Computed values

When LiHg2AlSe4 (space group #82) is calculated with HSE06, the volumetric mass density is 6.005 g cm⁻³, the average nearest-neighbor distance ⟨dNN⟩ is 2.486 angstrom, the a-axis lattice constant is 5.901 angstrom, the unit-cell parameter c is 11.93 angstrom and the average of the 4 shortest interatomic distances from the Hg site is 2.675 angstrom. We ran optB88-vdW on Fe6CN2 (space group #162) and found that its DOS near EF (about ±0.2 eV) is 0.981 states/eV per atom, its DOS spin polarization near EF is -50.31 % and its maximum site-projected spin moment is 1.438 μB.